compound  symmetry  system  method  remark  result
CdSiN₂  #122  (001) plane strained biaxially by +1.2%  DFT (r2SCAN)  -  strain energy 2.178 meV/atom; average in-plane stress (tensile positive) 2.512 GPa
InSb₃S₂Te₄  #6  (001) plane strained biaxially by -2%  SevenNet-0+D3(BJ) (machine-learned potential)  -  strain energy 3.234 meV/atom; average in-plane stress (tensile positive) -0.870 GPa
cubic antiperovskite Ba₃SnO  -  uniaxial strain ∥ [001]: -3%  WC  -  strain energy 6.587 meV/atom; uniaxial stress (tension positive) -2.317 GPa
Ga₄Al₂PSb₅  #146  (101̄0) plane strained biaxially by -1.5%  DFT-PBEsol  -  strain energy 4.438 meV/atom; average in-plane stress (tensile positive) -1.732 GPa
MgSiO₃ post-perovskite  #63  (001) plane strained biaxially by -1%  PET-OMAD-S (machine-learned potential)  -  strain energy 2.596 meV/atom; average in-plane stress (tensile positive) -5.216 GPa
Na₂AuGaF₆  #12  (100) plane strained biaxially by -0.5%  DFT (r2SCAN)  -  strain energy 0.312 meV/atom; average in-plane stress (tensile positive) -0.279 GPa
ordered Hg₀.₄Zn₀.₆Te  #119  under biaxial strain of +3% in the (001) plane, other dimensions fixed  DFT-PBEsol  -  strain energy 15.20 meV/atom; average in-plane stress (tensile positive) 2.644 GPa
TaTiCo₆  #25  (001) plane strained biaxially by +1%  PET-OMat-S (machine-learned potential)  -  strain energy 2.315 meV/atom; average in-plane stress (tensile positive) 3.094 GPa
CuIn₅  #123  (100) plane strained biaxially by -4.5%  r2SCAN+D3(BJ)-ATM  doubtful  strain energy 17.93 meV/atom
LuCu₂O₄  #88  uniaxial strain ∥ [001]: +1%  SevenNet-l3i5 (machine-learned potential)  -  strain energy 0.945 meV/atom; uniaxial stress (tension positive) 2.826 GPa
Ca₂SnO₄  #55  under biaxial strain of +3% in the (100) plane, other dimensions fixed  DFT-PBEsol  doubtful: two programs disagree under PBEsol  strain energy 20.09 meV/atom
C9H5N  P-1  -1.5% biaxial strain in the (010) plane  r2SCAN+rVV10  -  strain energy 0.966 meV/atom; average in-plane stress (tensile positive) -1.047 GPa